Calculated properties

bare TiN(100), reaction Ru(EtCp)2 → C14H17Ru* + H* (by C-H scission, on the surface's metal atoms; Ru(EtCp)2 = bis(ethylcyclopentadienyl)ruthenium) at a full inhibitor layer of (dimethylamino)dimethyl(octyl)silane (bound by SiMe2(nOct)(NMe2) → SiC12H28N* + ½ H2; 1.1 per nm²), 1.78 nm² cell by optB88-vdW//r²SCAN+rVV10 (remark: not checked against measurements; its electronic state is in doubt) => surface reaction barrier starting from the adsorbed state 1.82 eV
hydroxyl-covered (-111) face of monoclinic-phase HfO2 with 2.3 singly coordinated and 2.3 bridging OH species per nm², reaction Mo(CO)6 → MoC6O6* (in which the surface's O-H bond parts), 1.31 nm² cell by rev-vdW-DF2//r²SCAN+rVV10 (remark: r2SCAN+rVV10 missed its lab check on barriers) => surface reaction barrier starting from the adsorbed state 0.60 eV, saddle-point energy relative to the isolated reactants -0.04 eV
α-cristobalite SiO2(101) surface with 4.9 Cl atoms per nm², reaction Cl* + Hf(MeCp)2Me(OMe) → OMe* + Hf(MeCp)2MeCl (Hf(MeCp)2Me(OMe) = methoxo(methyl)bis(methylcyclopentadienyl)hafnium), 1.63 nm² cell by r²SCAN+rVV10 (remark: this method missed its lab check on barriers; a higher saddle may lie on the way; an unconfirmed saddle) => surface reaction barrier starting from the adsorbed state 0.86 eV, saddle-point energy relative to the isolated reactants 0.22 eV